formula & case & method & remark & result \\
\hline
isolated neutral Li–Rh atom pair & lowest electronic state found, relative to the separate atoms & scalar-relativistic r²SCAN & not checked against measurements & interatomic potential at 0.35 Å 807.8 eV; interatomic potential at 0.4 Å 566.1 eV; interatomic potential at 0.45 Å 404.7 eV; interatomic potential at 0.5 Å 295.4 eV; interatomic potential at 0.6 Å 166.3 eV; interatomic potential at 0.7 Å 98.43 eV \\
isolated neutral Zn–As atom pair & lowest electronic state found, relative to the separate atoms & scalar-relativistic CCSD(T) & not checked against measurements & interatomic potential at 1.8 Å 2.481 eV; interatomic potential at 2 Å 0.837 eV; interatomic potential at 2.2 Å 0.275 eV; interatomic potential at 2.4 Å -0.029 eV \\
isolated neutral He–S atom pair & lowest electronic state found, relative to the separate atoms & scalar-relativistic Hartree-Fock & not checked against measurements & interatomic potential at 0.25 Å 538.7 eV; interatomic potential at 0.3 Å 385.5 eV; interatomic potential at 0.35 Å 283.9 eV; interatomic potential at 0.4 Å 210.6 eV; interatomic potential at 0.45 Å 156.6 eV; interatomic potential at 0.5 Å 116.6 eV \\
isolated neutral Al–La atom pair & lowest electronic state found, relative to the separate atoms & scalar-relativistic ωB97M-V & not checked against measurements & interatomic potential at 2 Å 1.676 eV; interatomic potential at 2.2 Å -0.098 eV; interatomic potential at 2.4 Å -0.780 eV \\
isolated neutral He–Cu atom pair & lowest electronic state found, relative to the separate atoms & scalar-relativistic r²SCAN & not checked against measurements & interatomic potential at 0.25 Å 774.2 eV; interatomic potential at 0.3 Å 497.8 eV; interatomic potential at 0.35 Å 333.4 eV; interatomic potential at 0.4 Å 231.6 eV; interatomic potential at 0.45 Å 166.3 eV; interatomic potential at 0.5 Å 122.6 eV \\
isolated neutral P–Ca atom pair & lowest electronic state found, relative to the separate atoms & scalar-relativistic Hartree-Fock & not checked against measurements & interatomic potential at 0.15 Å 10556.0 eV; interatomic potential at 0.2 Å 6055.4 eV; interatomic potential at 0.25 Å 3840.8 eV; interatomic potential at 0.3 Å 2651.4 eV; interatomic potential at 0.35 Å 1852.5 eV; interatomic potential at 0.4 Å 1309.0 eV \\
isolated neutral Cr–Ni atom pair & lowest electronic state found, relative to the separate atoms & scalar-relativistic ωB97M-V & not checked against measurements & interatomic potential at 0.6 Å 571.7 eV; interatomic potential at 0.7 Å 313.2 eV; interatomic potential at 0.8 Å 181.8 eV; interatomic potential at 0.9 Å 108.4 eV; interatomic potential at 1 Å 64.45 eV; interatomic potential at 1.1 Å 38.35 eV \\
an isolated pair of neutral O and Zr atoms & lowest electronic state found, relative to the separate atoms & scalar-relativistic CCSD(T) & not checked against measurements & interatomic potential at 0.3 Å 2585.6 eV; interatomic potential at 0.35 Å 1758.0 eV; interatomic potential at 0.4 Å 1237.2 eV; interatomic potential at 0.45 Å 898.6 eV; interatomic potential at 0.5 Å 669.4 eV; interatomic potential at 0.6 Å 384.3 eV \\
isolated neutral B–Au atom pair & lowest electronic state found, relative to the separate atoms & scalar-relativistic PBE0 & not checked against measurements & interatomic potential at 1.1 Å 24.17 eV; interatomic potential at 1.2 Å 13.20 eV; interatomic potential at 1.3 Å 6.360 eV; interatomic potential at 1.4 Å 2.085 eV; interatomic potential at 1.5 Å -0.548 eV; interatomic potential at 1.6 Å -2.115 eV \\
isolated neutral He–Au atom pair & lowest electronic state found, relative to the separate atoms & scalar-relativistic PBE0 & not checked against measurements & interatomic potential at 0.35 Å 717.6 eV; interatomic potential at 0.4 Å 506.0 eV; interatomic potential at 0.45 Å 363.4 eV; interatomic potential at 0.5 Å 265.2 eV; interatomic potential at 0.6 Å 147.7 eV; interatomic potential at 0.7 Å 86.29 eV \\
isolated neutral Ne–Lu atom pair & lowest electronic state found, relative to the separate atoms & scalar-relativistic Hartree-Fock & not checked against measurements & interatomic potential at 1.2 Å 34.03 eV; interatomic potential at 1.3 Å 22.50 eV; interatomic potential at 1.4 Å 14.80 eV; interatomic potential at 1.5 Å 9.721 eV; interatomic potential at 1.6 Å 6.423 eV; interatomic potential at 1.8 Å 2.952 eV \\
isolated neutral Mo–W atom pair & lowest electronic state found, relative to the separate atoms & scalar-relativistic r²SCAN & not checked against measurements & interatomic potential at 0.35 Å 10393.9 eV; interatomic potential at 0.4 Å 7122.2 eV; interatomic potential at 0.45 Å 4980.7 eV; interatomic potential at 0.5 Å 3503.1 eV; interatomic potential at 0.6 Å 1851.8 eV; interatomic potential at 0.7 Å 1054.8 eV \\